Calculated properties

optPBE-vdW run on RbCdInCl6 (#149) finished: C33 = 15.31 GPa, C44 = 8.70 GPa, polycrystalline Poisson's ratio ν (Hill average) = 0.335, speed of sound (longitudinal, polycrystalline) = 2.964 km/s, transverse sound velocity v_t of the polycrystalline aggregate = 1.476 km/s, Debye temperature from elastic constants = 156.5 K
r2SCAN run on Ba2NiCu3Si2 (P3m1) finished: C33 = 110.1 GPa, C44 = 11.46 GPa, polycrystalline Poisson's ratio ν (Hill average) = 0.321
r2SCAN run on Pd9AuSn2 (#123) finished: C33 = 203.8 GPa, C44 = 59.03 GPa, polycrystalline Poisson's ratio ν (Hill average) = 0.392, speed of sound (longitudinal, polycrystalline) = 4.270 km/s, transverse sound velocity v_t of the polycrystalline aggregate = 1.798 km/s, Debye temperature from elastic constants = 240.9 K
r2SCAN run on SnC2Si13 (#111) finished: C33 = 178.6 GPa, C44 = 87.89 GPa, polycrystalline Poisson's ratio ν (Hill average) = 0.217, calculated Vickers hardness (empirical relation) = 11.23 GPa, speed of sound (longitudinal, polycrystalline) = 8.369 km/s, transverse sound velocity v_t of the polycrystalline aggregate = 5.032 km/s
rev-vdW-DF2 run on tungsten diarsenide (WAs2) (#140) finished: C33 = 228.8 GPa, C44 = 65.32 GPa, polycrystalline Poisson's ratio ν (Hill average) = 0.301, speed of sound (longitudinal, polycrystalline) = 4.829 km/s, transverse sound velocity v_t of the polycrystalline aggregate = 2.578 km/s, Debye temperature from elastic constants = 332.3 K
HSE06 run on YRu2Cu3 (P6/mmm) finished: C33 = 273.2 GPa, C44 = 63.95 GPa, polycrystalline Poisson's ratio ν (Hill average) = 0.356, speed of sound (longitudinal, polycrystalline) = 4.943 km/s, transverse sound velocity v_t of the polycrystalline aggregate = 2.340 km/s, Debye temperature from elastic constants = 315.6 K
r2SCAN run on Li5PSe (P4/mmm) finished: C33 = 68.28 GPa, C44 = 47.78 GPa, polycrystalline Poisson's ratio ν (Hill average) = 0.155, speed of sound (longitudinal, polycrystalline) = 6.223 km/s, transverse sound velocity v_t of the polycrystalline aggregate = 3.976 km/s, Debye temperature from elastic constants = 523.4 K
PBEsol run on AgNi2InSb (#156) finished: C33 = 186.4 GPa, C44 = 52.10 GPa, polycrystalline Poisson's ratio ν (Hill average) = 0.323, speed of sound (longitudinal, polycrystalline) = 4.517 km/s, transverse sound velocity v_t of the polycrystalline aggregate = 2.310 km/s, Debye temperature from elastic constants = 301.6 K
PBEsol run on Ba2MgF6 (I4/mmm) finished: C33 = 83.24 GPa, C44 = 34.78 GPa, polycrystalline Poisson's ratio ν (Hill average) = 0.276, speed of sound (longitudinal, polycrystalline) = 4.615 km/s, transverse sound velocity v_t of the polycrystalline aggregate = 2.568 km/s, Debye temperature from elastic constants = 347.4 K
LDA run on HfS2 (R-3m) finished: C33 = 42.63 GPa, C44 = 5.88 GPa, polycrystalline Poisson's ratio ν (Hill average) = 0.262
r2SCAN run on Hg2PbSiP4 (I-4) finished: C33 = 93.50 GPa, C44 = 45.31 GPa, polycrystalline Poisson's ratio ν (Hill average) = 0.289, speed of sound (longitudinal, polycrystalline) = 4.129 km/s, transverse sound velocity v_t of the polycrystalline aggregate = 2.249 km/s, Debye temperature from elastic constants = 259.1 K
PBEsol run on barium hexafluoroplumbate (BaPbF6) (#148) finished: C33 = 105.2 GPa, C44 = 15.23 GPa, speed of sound (longitudinal, polycrystalline) = 3.227 km/s, transverse sound velocity v_t of the polycrystalline aggregate = 1.878 km/s, Debye temperature from elastic constants = 251.5 K
r2SCAN run on Cs2AgPbBr5Cl (#107) finished: C33 = 44.22 GPa, C44 = 9.65 GPa, polycrystalline Poisson's ratio ν (Hill average) = 0.322, speed of sound (longitudinal, polycrystalline) = 2.905 km/s, transverse sound velocity v_t of the polycrystalline aggregate = 1.488 km/s, Debye temperature from elastic constants = 151.7 K
HSE06 run on K3NbO4 (#121) finished: C33 = 43.79 GPa, C44 = 15.61 GPa, polycrystalline Poisson's ratio ν (Hill average) = 0.346, speed of sound (longitudinal, polycrystalline) = 4.372 km/s, transverse sound velocity v_t of the polycrystalline aggregate = 2.123 km/s, Debye temperature from elastic constants = 253.8 K
HSE06 run on Mg3CdN2O (#123) finished: C33 = 325.8 GPa, C44 = 34.34 GPa, polycrystalline Poisson's ratio ν (Hill average) = 0.288, speed of sound (longitudinal, polycrystalline) = 6.700 km/s, transverse sound velocity v_t of the polycrystalline aggregate = 3.655 km/s, Debye temperature from elastic constants = 532.8 K
PBEsol run on SrCo2SiGe (#107) finished: C33 = 91.09 GPa, C44 = 81.04 GPa, polycrystalline Poisson's ratio ν (Hill average) = 0.205, speed of sound (longitudinal, polycrystalline) = 5.292 km/s, transverse sound velocity v_t of the polycrystalline aggregate = 3.223 km/s, Debye temperature from elastic constants = 417.4 K
PBEsol run on Hf3C2N (#164) finished: C33 = 503.9 GPa, C44 = 209.0 GPa, polycrystalline Poisson's ratio ν (Hill average) = 0.192, speed of sound (longitudinal, polycrystalline) = 6.305 km/s, transverse sound velocity v_t of the polycrystalline aggregate = 3.895 km/s, Debye temperature from elastic constants = 558.8 K
PBEsol run on Zr6PdSe2 (#189) finished: C33 = 194.8 GPa, C44 = 66.71 GPa, polycrystalline Poisson's ratio ν (Hill average) = 0.300, speed of sound (longitudinal, polycrystalline) = 5.260 km/s, transverse sound velocity v_t of the polycrystalline aggregate = 2.811 km/s, Debye temperature from elastic constants = 347.4 K
HSE06 run on PtNi2Ge4 (R-3m) finished: C33 = 285.5 GPa, C44 = 59.11 GPa, polycrystalline Poisson's ratio ν (Hill average) = 0.338, speed of sound (longitudinal, polycrystalline) = 4.741 km/s, transverse sound velocity v_t of the polycrystalline aggregate = 2.344 km/s, Debye temperature from elastic constants = 316.6 K
HSE06 run on RuPt3Al4 (#123) finished: C33 = 270.6 GPa, C44 = 95.46 GPa, polycrystalline Poisson's ratio ν (Hill average) = 0.317, speed of sound (longitudinal, polycrystalline) = 5.282 km/s, transverse sound velocity v_t of the polycrystalline aggregate = 2.733 km/s, Debye temperature from elastic constants = 378.3 K
PBEsol run on NbRu3 (#194) finished: C33 = 497.9 GPa, C44 = 122.6 GPa, polycrystalline Poisson's ratio ν (Hill average) = 0.349, speed of sound (longitudinal, polycrystalline) = 6.080 km/s, transverse sound velocity v_t of the polycrystalline aggregate = 2.929 km/s, Debye temperature from elastic constants = 403.9 K
r2SCAN run on CaZrN2O8 (#147) finished: C33 = 114.3 GPa, C44 = 38.80 GPa, speed of sound (longitudinal, polycrystalline) = 5.499 km/s
PBEsol run on CsTlZn2P2 (#164) finished: C33 = 58.64 GPa, C44 = 18.89 GPa, polycrystalline Poisson's ratio ν (Hill average) = 0.248, speed of sound (longitudinal, polycrystalline) = 3.677 km/s, transverse sound velocity v_t of the polycrystalline aggregate = 2.128 km/s, Debye temperature from elastic constants = 240.7 K
PBEsol run on SrScPt2Ga2 (P-3m1) finished: C33 = 98.41 GPa, C44 = 21.20 GPa, polycrystalline Poisson's ratio ν (Hill average) = 0.344, speed of sound (longitudinal, polycrystalline) = 3.731 km/s, transverse sound velocity v_t of the polycrystalline aggregate = 1.820 km/s, Debye temperature from elastic constants = 223.6 K
HSE06 run on CdCu2I4 (I-42m) finished: C33 = 23.13 GPa, C44 = 11.58 GPa, polycrystalline Poisson's ratio ν (Hill average) = 0.273, speed of sound (longitudinal, polycrystalline) = 2.353 km/s, transverse sound velocity v_t of the polycrystalline aggregate = 1.315 km/s, Debye temperature from elastic constants = 134.1 K
r2SCAN run on Ti2Nb3Co5 (#123) finished: C33 = 330.0 GPa, C44 = 84.21 GPa, polycrystalline Poisson's ratio ν (Hill average) = 0.342, speed of sound (longitudinal, polycrystalline) = 6.125 km/s, transverse sound velocity v_t of the polycrystalline aggregate = 3.003 km/s, Debye temperature from elastic constants = 422.8 K
PBEsol run on PdAuSb4 (#123) finished: C33 = 128.4 GPa, C44 = 11.29 GPa, polycrystalline Poisson's ratio ν (Hill average) = 0.418, speed of sound (longitudinal, polycrystalline) = 3.560 km/s, transverse sound velocity v_t of the polycrystalline aggregate = 1.333 km/s, Debye temperature from elastic constants = 154.9 K
PBEsol run on NaTl2TaSe4 (#121) finished: C33 = 40.30 GPa, C44 = 3.12 GPa, polycrystalline Poisson's ratio ν (Hill average) = 0.367, speed of sound (longitudinal, polycrystalline) = 2.234 km/s, transverse sound velocity v_t of the polycrystalline aggregate = 1.024 km/s, Debye temperature from elastic constants = 113.1 K
PBEsol run on Mo4IrRhCu2 (#123) finished: C33 = 397.5 GPa, C44 = 129.4 GPa, polycrystalline Poisson's ratio ν (Hill average) = 0.368
rVV10 run on Ti2S3Te (#156) finished: C33 = 47.27 GPa, C44 = 11.12 GPa, polycrystalline Poisson's ratio ν (Hill average) = 0.256
rVV10 run on antimony triiodide (SbI3) (#162) finished: C33 = 22.57 GPa, C44 = 5.41 GPa, polycrystalline Poisson's ratio ν (Hill average) = 0.290
PBEsol run on Be2ZnSe2Te (#119) finished: C33 = 105.6 GPa, C44 = 50.18 GPa, polycrystalline Poisson's ratio ν (Hill average) = 0.256, speed of sound (longitudinal, polycrystalline) = 4.899 km/s, transverse sound velocity v_t of the polycrystalline aggregate = 2.805 km/s, Debye temperature from elastic constants = 339.4 K